DFT results

RPBE at r2SCAN's lattice gives Zn on Si's site next to interstitial H in diamond cubic Si [Fd-3m] (charge -1, Cs symmetry, local vibrational mode: the highest of 2, mainly a stretch of Si-H) (remark: rough, as the stretch pulls hard on its neighbours) a harmonic wavenumber (64-site cell, one k-point) of 1997 cm-1.

rev-vdW-DF2 predicts that the band of the symmetric Hf-Cl stretch of Cl bonded to Hf (one mode per cell) at the reacting site after the step O-H* + HfCl4 → O-HfCl3* + HCl on dried amorphous SiO2 surface exposing strained silicon atoms and bearing 1.4 free OH groups per square nanometer (cell area 1.5 nm²) (remark: such values missed their lab check in r2SCAN+rVV10; one small patch, and a learned potential made the glass; the product may have lower forms) has a harmonic wavenumber of 369 cm-1.